Calculated properties

AM05 predicts that Cd_Al (8-fold site) in Al6Cu3Ni2Co [Cmmm] (8.33% Cd-doped) has an electronic density of states near the Fermi level (within about 0.4 eV) of 0.341 states/eV per atom.
r²SCAN predicts that neutral Au_Sc in AuNi2Sc [P4/mmm] (32-atom supercell) has an electronic density of states near the Fermi level (within about 0.4 eV) of 0.325 states/eV per atom.
r2SCAN+rVV10 predicts that Mn substituting for Ta in TaNb2Al [P4/mmm] (1 in 8) has an electronic density of states near the Fermi level (within about 0.4 eV) of 0.684 states/eV per atom.
HSE12s predicts that Zr_Hf in HfCo2Si2 [I4/mmm] (on 1 of 5 sublattice sites) has an electronic density of states near the Fermi level (within about 0.4 eV) of 0.275 states/eV per atom.
r²SCAN gives AlCu5Ni6 [Immm] an electronic density of states near the Fermi level (within about 0.4 eV) of 0.992 states/eV per atom.
r²SCAN gives Al substituting for Fe (8-fold site) in Fe6SnSi [P4/mmm] (1 in 24) an electronic density of states near the Fermi level (within about 0.4 eV) of 0.716 states/eV per atom, a spin polarization P close to the Fermi level of -45.57 %, a cell spin magnetic moment of 51.33 μB and a maximum atom-resolved spin moment of 2.732 μB.
PBEsol predicts that neutral V_P in CoMoP [Pnma] (24-atom supercell) has an electronic density of states near the Fermi level (within about 0.4 eV) of 0.720 states/eV per atom.
LDA gives Cu_Ni (next to 4 Ir and 8 Ni) in Ni2RhIr [P4mm] (on 1 of 16 sublattice sites) an electronic density of states near the Fermi level (within about 0.4 eV) of 1.552 states/eV per atom, a cell spin magnetic moment of 0.010 μB and a maximum atom-resolved spin moment of 0.001 μB.